{"formula": "AcCl2F", "sg": "P63/mmc, No. 194", "xc": "DFT-HSE06", "calculated band gap [eV]": 6.0}
{"formula": "Ag2Fe4S7", "sg": "C2", "xc": "DFT-r2SCAN", "density [g/cm³]": 4.01, "energy above competing phases [meV/atom]": 29, "cohesive energy [eV/atom]": 3.92}
{"formula": "GdNa3F6", "sg": "P21/c, No. 14", "xc": "r²SCAN+rVV10", "calculated least direct gap [eV]": 6.51}
{"formula": "CoFeNb", "sg": "Cmcm, No. 63", "xc": "DFT-r2SCAN", "net moment [μB per atom]": 1.5}